Calculations on CaLaAu10 (space group Pmmm) with r2SCAN yield a unscreened plasma energy of free electrons of 5.12 eV, a least unscreened plasma energy over polarisations of 3.77 eV, a lowest plasmon of 22.14 eV, a plasmonic quality −ε1/ε2 at 633 nm of 0.77, a sunlight absorbed by an opaque piece of 34 % and a daylight through a 10 nm film of 42 %. With r2SCAN, we obtain for Ni2ZnGa (space group P4/mmm) a unscreened plasma energy of free electrons of 6.67 eV, a least unscreened plasma energy over polarisations of 6.43 eV, a lowest plasmon of 14.76 eV, a plasmonic quality −ε1/ε2 at 633 nm of 0.44, a sunlight absorbed by an opaque piece of 38 % and a daylight through a 10 nm film of 42 %. Calculations on Fe9ZnGe2 (space group I4/mmm) with r2SCAN yield a unscreened plasma energy of free electrons of 5.33 eV, a least unscreened plasma energy over polarisations of 5.12 eV, a lowest plasmon of 18.15 eV, a plasmonic quality −ε1/ε2 at 633 nm of 0.19, a sunlight absorbed by an opaque piece of 38 % and a daylight through a 10 nm film of 26 %. Calculations on Mg2Pt5Sn (space group Pbam) with r2SCAN yield a unscreened plasma energy of free electrons of 2.75 eV, a least unscreened plasma energy over polarisations of 2.69 eV, a plasmonic quality −ε1/ε2 at 633 nm of 0.39, a sunlight absorbed by an opaque piece of 35 %, a daylight through a 10 nm film of 16 % and a width of hyperbolic range of 0.00 eV. With r2SCAN, we obtain for NbRhP (space group Pnma) a unscreened plasma energy of free electrons of 3.05 eV, a sunlight absorbed by an opaque piece of 46 %, a daylight through a 10 nm film of 18 % and a mean interband ε2 from 800 to 2500 nm of 27. Calculations on OsB2 (space group P63/mmc) with r2SCAN yield a unscreened plasma energy of free electrons of 3.93 eV, a least unscreened plasma energy over polarisations of 3.17 eV, a lowest plasmon of 7.62 eV, a sunlight absorbed by an opaque piece of 51 %, a daylight through a 10 nm film of 22 % and a width of hyperbolic range of 0.00 eV. With r2SCAN, we obtain for Zr5AlSn3 (space group P63/mcm) a unscreened plasma energy of free electrons of 2.77 eV, a least unscreened plasma energy over polarisations of 1.94 eV, a lowest plasmon of 16.75 eV, a sunlight absorbed by an opaque piece of 48 %, a daylight through a 10 nm film of 25 % and a width of hyperbolic range of 0.00 eV. With r2SCAN, we obtain for Hf2TaInC2 (space group P63/mmc) a unscreened plasma energy of free electrons of 3.73 eV, a least unscreened plasma energy over polarisations of 3.00 eV, a lowest plasmon of 17.72 eV, a sunlight absorbed by an opaque piece of 46 %, a daylight through a 10 nm film of 21 % and a width of hyperbolic range of 0.00 eV. Calculations on La2Ni4Sn3Ge (space group P-4m2) with r2SCAN yield a unscreened plasma energy of free electrons of 4.25 eV, a least unscreened plasma energy over polarisations of 3.35 eV, a lowest plasmon of 14.03 eV, a plasmonic quality −ε1/ε2 at 633 nm of 0.11, a sunlight absorbed by an opaque piece of 45 % and a daylight through a 10 nm film of 37 %. Calculations on Pd2CuAs (space group Fm-3m) with r2SCAN yield a unscreened plasma energy of free electrons of 6.00 eV, a lowest plasmon of 12.30 eV, a sunlight absorbed by an opaque piece of 39 %, a daylight through a 10 nm film of 21 % and a mean interband ε2 from 800 to 2500 nm of 26. With r2SCAN, we obtain for CaYAl4 (space group F-43m) a unscreened plasma energy of free electrons of 4.38 eV, a lowest plasmon of 13.82 eV, a sunlight absorbed by an opaque piece of 39 %, a daylight through a 10 nm film of 15 % and a mean interband ε2 from 800 to 2500 nm of 36. Calculations on NiCu2Zn (space group C2/m) with r2SCAN yield a unscreened plasma energy of free electrons of 6.83 eV, a least unscreened plasma energy over polarisations of 5.95 eV, a lowest plasmon of 10.91 eV, a plasmonic quality −ε1/ε2 at 633 nm of 0.58, a sunlight absorbed by an opaque piece of 31 % and a daylight through a 10 nm film of 28 %. With r2SCAN, we obtain for Sc3Ga3Al2 (space group Cmcm) a unscreened plasma energy of free electrons of 2.79 eV, a least unscreened plasma energy over polarisations of 2.54 eV, a lowest plasmon of 14.53 eV, a sunlight absorbed by an opaque piece of 43 %, a daylight through a 10 nm film of 25 % and a width of hyperbolic range of 0.00 eV. With r2SCAN, we obtain for V2WRh9 (space group P4/mmm) a unscreened plasma energy of free electrons of 5.40 eV, a least unscreened plasma energy over polarisations of 5.20 eV, a lowest plasmon of 9.54 eV, a plasmonic quality −ε1/ε2 at 633 nm of 0.01, a sunlight absorbed by an opaque piece of 29 % and a daylight through a 10 nm film of 5 %. Calculations on Sc2OsRh (space group Fm-3m) with r2SCAN yield a unscreened plasma energy of free electrons of 6.78 eV, a lowest plasmon of 11.48 eV, a plasmonic quality −ε1/ε2 at 633 nm of 0.52, a sunlight absorbed by an opaque piece of 41 %, a daylight through a 10 nm film of 44 % and a mean interband ε2 from 800 to 2500 nm of 14. Calculations on Co4RhIr (space group Immm) with r2SCAN yield a unscreened plasma energy of free electrons of 5.16 eV, a least unscreened plasma energy over polarisations of 4.59 eV, a plasmonic quality −ε1/ε2 at 633 nm of 0.22, a sunlight absorbed by an opaque piece of 33 %, a daylight through a 10 nm film of 12 % and a width of hyperbolic range of 0.00 eV. With r2SCAN, we obtain for YRuZn2 (space group P21/m) a unscreened plasma energy of free electrons of 3.44 eV, a least unscreened plasma energy over polarisations of 2.56 eV, a lowest plasmon of 14.15 eV, a plasmonic quality −ε1/ε2 at 633 nm of 0.24, a sunlight absorbed by an opaque piece of 38 % and a daylight through a 10 nm film of 25 %. Calculations on La8Ge3Se4S (space group R-3m) with r2SCAN+rVV10 yield a unscreened plasma energy of free electrons of 3.05 eV, a lowest plasmon of 11.79 eV, a sunlight absorbed by an opaque piece of 66 %, a daylight through a 10 nm film of 51 %, a width of hyperbolic range of 0.00 eV and a mean interband ε2 from 800 to 2500 nm of 5.7. Calculations on LaGdS2 (space group R-3m) with r2SCAN yield a unscreened plasma energy of free electrons of 4.74 eV, a lowest plasmon of 12.30 eV, a plasmonic quality −ε1/ε2 at 633 nm of 1.6, a sunlight absorbed by an opaque piece of 35 %, a daylight through a 10 nm film of 71 % and a mean interband ε2 from 800 to 2500 nm of 13. With r2SCAN, we obtain for HfTi3C2 (space group P-3m1) a unscreened plasma energy of free electrons of 2.97 eV, a least unscreened plasma energy over polarisations of 2.29 eV, a lowest plasmon of 17.21 eV, a sunlight absorbed by an opaque piece of 52 %, a daylight through a 10 nm film of 40 % and a width of hyperbolic range of 0.00 eV. Calculations on Ca4Pd3Ga (space group Pmm2) with r2SCAN yield a unscreened plasma energy of free electrons of 3.26 eV, a least unscreened plasma energy over polarisations of 2.11 eV, a lowest plasmon of 8.15 eV, a plasmonic quality −ε1/ε2 at 633 nm of 0.47, a sunlight absorbed by an opaque piece of 40 % and a daylight through a 10 nm film of 37 %. With r2SCAN, we obtain for TiBi (space group P63/mmc) a unscreened plasma energy of free electrons of 1.60 eV, a lowest plasmon of 16.62 eV, a sunlight absorbed by an opaque piece of 51 %, a daylight through a 10 nm film of 25 % and a mean interband ε2 from 800 to 2500 nm of 26. Calculations on La5In3O (space group I4/mcm) with r2SCAN yield a unscreened plasma energy of free electrons of 1.36 eV, a least unscreened plasma energy over polarisations of 1.21 eV, a lowest plasmon of 11.49 eV, a plasmonic quality −ε1/ε2 at 633 nm of 0.13, a sunlight absorbed by an opaque piece of 46 % and a daylight through a 10 nm film of 33 %. Calculations on Sc2RuZnC (space group P4/mmm) with r2SCAN yield a unscreened plasma energy of free electrons of 3.46 eV, a least unscreened plasma energy over polarisations of 3.39 eV, a lowest plasmon of 15.12 eV, a sunlight absorbed by an opaque piece of 47 %, a daylight through a 10 nm film of 25 % and a width of hyperbolic range of 0.02 eV.